Computed values

LiZrS2 (space group R3m); PBE (remark: without LO-TO splitting); maximum zone-center phonon frequency (no LO-TO splitting): 336 cm^-1
Y2NiAlO6 (space group R-3), +2% biaxial strain in the (0001) plane, other dimensions held; SevenNet-0 (machine-learned potential); energy difference ΔE with respect to the unstrained lattice: 9.124 meV per atom; mean in-plane stress (negative in compression): 6.693 GPa
CsSnClI2 (space group Pmmm); RPBE+D3; computed bandgap: 1.62 eV
Au2Cu2InSn (space group I4mm); r2SCAN; DOS within ~0.2 eV of EF: 0.289 states/eV per atom
KTiSSe (space group Pmm2); PBEsol; DOS within ~0.2 eV of EF: 0.635 states/eV per atom; average electron speed at the Fermi level: 1.301 10⁵ m/s; degree of spin polarisation around EF: 82.98 %; highest spin moment of any atom: 0.844 Bohr magnetons
Zn5Se2Te3 (space group C2/m); PBEsol (remark: doubtful: it includes the strain energy of another functional's geometry); heat of formation: -0.24 eV atom⁻¹
Si2SSe3 (space group C2); MACE-MPA-0 (machine-learned potential); heat of formation: -0.47 eV atom⁻¹
Ga2AlPAs2 (space group I-4m2); PBEsol (remark: doubtful); static relative permittivity: 13.4
InAlPAs (space group P3m1), under biaxial strain of -1.6% in the (0001) plane; PBE; energy difference ΔE with respect to the unstrained lattice: 5.633 meV per atom; mean in-plane stress (negative in compression): -2.307 GPa
LaLuAl2O6 (space group P-3m1); HSE03 (remark: doubtful); computed minimum direct band gap: 4.336 eV
CuSbBr4 (space group P2/m), at 1 GPa; LDA; cell volume per atom: 25.5 Å³/atom
HfTiN2 (space group P4/mmm), on the lattice of HfZrN2; PBEsol; lowest zone-center optical phonon frequency (negative if imaginary): 177.1 cm^-1
HfTaGe2 (space group P4/mmm); LDA; cell volume per atom: 17.9 Å³/atom
MoReTe4 (space group P-6m2); PBE (remark: doubtful); magnetization M: 0.10 μB/atom
Fe6SnGe2Si3 (space group P3m1); PBEsol; heat of formation: -0.27 eV atom⁻¹
FeNiB2 (space group Pmn2_1), under biaxial strain of +2% in the (001) plane; PBEsol; a: 3.132 Å; cell length b: 5.198 Å; c: 3.871 Å; ρ: 7.176 g/cm³; mean nearest-neighbour distance: 1.962 Å; shortest Ni–X distance (X in the first shell): 2.084 Å
SrCo2Ge2 (space group I4/mmm); PBEsol; cell volume per atom: 16.9 Å³/atom
ZrPdS4 (space group P2/m), under biaxial strain of +2.4% in the (100) plane; vdW-DF; lowest zone-center optical phonon frequency (negative if imaginary): -60.66 cm^-1
cadmium metastannate (CdSnO3) (space group C2/m), under biaxial strain of +1% in the (001) plane; LDA; cell volume per atom: 13.6 Å³/atom
hexagonal diamond (carbon); HSE06@PBE; computed bandgap: 4.31 eV [expt.: C (phase not stated): band gap = 5.2 eV]
Zr4Al2CO (space group P-3m1), cell parameters taken from Ti4Al2CO; PBE; DOS(EF): 0.508 states/eV per atom
Cd3ZnSe4 (space group P2_1), uniaxial [001] strain of +0.5%; PBE; effective mass of electrons: 0.08 m₀
Al2CS (space group R3m); PBE; lowest zone-center optical phonon frequency (negative if imaginary): 146.9 cm^-1; average electronic part of the relative permittivity: 7.015
columbium carbide (NbC) (space group P6_3/mmc); PET-MAD-S 1.6 (machine-learned potential); heat of formation: -0.56 eV atom⁻¹ [expt.: NbC (fcc, Fm-3m): formation enthalpy = -139.8 kJ/mol (298 K)]
Sc2Ge2Te5 (space group P-3m1), ε = +3% along [1-100], all other strain components zero; LDA (VWN); computed minimum direct band gap: 0.689 eV
HfZrNb2O8 (space group I-4); SevenNet-0 (machine-learned potential); elastic constant C11: 281.6 GPa; elastic constant C12: 111.8 GPa; elastic constant C13: 81.41 GPa; elastic constant C33: 233.1 GPa; elastic constant C44: 22.48 GPa
HfZr2TiO8 (space group I-42m), +0.5% uniaxial strain along [110]; r2SCAN (remark: doubtful); effective mass of electrons: 2.94 m₀
ZrSnS2Se2, sheet, -1.5% biaxial strain in its plane; PBE (remark: doubtful); E_vac − EF: 5.84 eV
copper dichloride (CuCl2), isolated sheet, uniaxial ΔL/L0 = -3% along the in-plane direction orthogonal to a shortest lattice vector; r2SCAN; highest spin moment of any atom: 0.546 Bohr magnetons
InAl3N4 (space group Cm), uniaxial [001] strain of +0.5%; PBE+D3(BJ); energy difference ΔE with respect to the unstrained lattice: 0.229 meV per atom; uniaxial tensile stress (negative in compression): 1.258 GPa
MgZnCl4 (space group P-4m2); rev-vdW-DF2; heat of formation: -1.61 eV atom⁻¹
AsSbSeTe2, sheet; PET-OMAD-S (machine-learned potential); heat of formation: -0.10 eV atom⁻¹